Calculated properties

LaPdSb [No. 186]
functional: r2SCAN
DOS(E_F)/(mean DOS on the emptier side): 0.35
emptier-side mean DOS ⟨N(E)⟩: 0.40 per eV per atom

CuCrO4 [C2/c]
functional: r²SCAN+U
mass density: 3.43 g cm⁻³

CrO2Rb [No. 194]
functional: r²SCAN+rVV10
cell volume per atom: 12.8 Å³ per atom

Ca3Lu4Pt3 [P63mc]
functional: PBE
mass density: 8.71 g cm⁻³
energy above the lowest-energy combination of other phases: 61 meV atom⁻¹
atomisation energy per atom: 4.67 eV atom⁻¹
DOS(E_F): 0.85 per eV per atom

AsIn2PSr [No. 164]
functional: r²SCAN+rVV10
theoretical electronic band gap: 0.44 eV

jadeite (AlNaO6Si2)
functional: r2SCAN
mass density: 3.34 g cm⁻³
energy above the lowest-energy combination of other phases: -6 meV atom⁻¹
atomisation energy per atom: 6.11 eV atom⁻¹
experiment: density = 3.315 g/cm³ (jadeite, 298 K)

CrF6Ti [No. 2]
functional: r²SCAN+U
site magnetic moment (max.): 2.43 μ_B
J_s: 0.00 T
FM stabilisation energy against the most favourable competing order: -2 meV per magnetic atom

Cl6NbS2Ta [No. 2], compare: mixture
functional: PBEsol
volume calculated with the PBEsol functional: 26.92 Å³ per atom
E_form at the PBEsol level: -1.232 eV atom⁻¹

Cr3Li5O8 [No. 22]
functional: r²SCAN+U
formation energy: -2.26 eV atom⁻¹

As2S5Si [No. 113]
functional: r²SCAN+D4
net magnetization: 0.00 μB per atom

indium oxyhydroxide [No. 31]
functional: HSE06
net magnetization: 0.00 μB per atom

As3CaCu2Pd3 [No. 63]
functional: r²SCAN+rVV10
cell volume per atom: 17.1 Å³ per atom